DFT results

crystal & symmetry & functional & remark & ΔE_mix vs. P4/mmm NiCu2Zn3 and P4/mmm PdCu2Zn3 [meV/atom] \\
\hline
NiPdCu4Zn6 & I4/mmm, tetragonal & DFT (LDA) & doubtful: the cell and its end members may not have kept one structure & 9.081 \\